## Li2AgSn (space group Fm-3m), V(Ag)⁰, supercell size: 32 atoms, reference: pure elements
LAK results
remark: doubtful: it includes the strain energy of another functional's geometry
formation enthalpy: 0.5 eV

## Ge5Si3 (space group Cm), Si(Ge)⁰ (site 4 of 10), Ge-rich limit, 32-atom supercell
SCAN results
remark: doubtful: it includes the strain energy of another functional's geometry
formation enthalpy: -0.1 eV

## cubic perovskite ScRh3B, Rh(Sc)⁰, supercell size: 40 atoms, reference: pure elements
PET-OMAD-S (machine-learned potential) results
formation enthalpy: 5.2 eV

## SnGe3 (space group R3m), neutral Sn vacancy, 28-atom cell, Sn-rich
DFT-PBEsol results
formation enthalpy: 2.0 eV

## GeSi5N8 (space group Pm), Ge(Si)⁰ (site 2 of 5), supercell size: 28 atoms, reference: pure elements
rSCAN results
remark: doubtful: it includes the strain energy of another functional's geometry
formation enthalpy: 2.8 eV

## SnGe3Si2N8 (space group R3m), Sn(Si)⁰ (4-fold site), supercell size: 28 atoms, reference: pure elements
PET-OMat-S (machine-learned potential) results
formation enthalpy: 2.2 eV

## W5Mo2C7 (space group Cm), V(W)⁰ (site 4 of 5), supercell size: 42 atoms, reference: pure elements
DFT-PBE results
formation enthalpy: 5.7 eV

## Mg2TiSnO6 (space group R3), H(i)⁰, supercell size: 40 atoms, reference: pure elements
DFT (LDA) results
remark: doubtful: it includes the strain energy of another functional's geometry
formation enthalpy: 1.1 eV

## Al2AsSb (space group P3m1), neutral As interstitial, 36-atom cell, from the pure elements
SevenNet-l3i5 (machine-learned potential) results
formation enthalpy: 1.5 eV

## Ta2O5 (space group Cmmm), V(O)⁰ (site 1 of 3), Ta-rich limit, 28-atom supercell
DFT (LDA) results
remark: doubtful: it includes the strain energy of another functional's geometry
formation enthalpy: 2.0 eV

## Si3C (space group R-3m), V(Si)⁰ (next to 3 C), Si-rich limit, 32-atom supercell
DFT-r2SCAN results
formation enthalpy: 3.5 eV

## ScZrCu2 (space group P4/mmm), V(Zr)⁰, supercell size: 32 atoms, reference: pure elements
DFT-PBEsol results
formation enthalpy: 2.0 eV